Calculated properties

Within LC-ωPBE, a near-interface Ge dangling bond with three Ge back-bonds at GeO2/Ge(110) (0.9 Å into the Ge from interface 1, total charge 0, reaction: Ge• + H2 → Ge-H + H) (remark: one path at one site in one model; the released atom ends up bonded, not free; may include a change elsewhere in the stack; not checked against measurements) is found to have a forward barrier of 1.41 eV, a reverse barrier of 1.54 eV and a reaction energy (final less initial state) of -0.12 eV. Within r2SCAN+rVV10, a normal Si–N bond close to the interface of nitrided SiO2 on Si(001) (0.0 Å into the amorphous SiO2 from interface 2, total charge 0, reaction: Si-N + H2 → Si-H + H-N) (remark: one path at one site in one model; not checked against measurements) is found to have a forward barrier of 1.70 eV, a reverse barrier of 1.09 eV and a reaction energy (final less initial state) of 0.61 eV.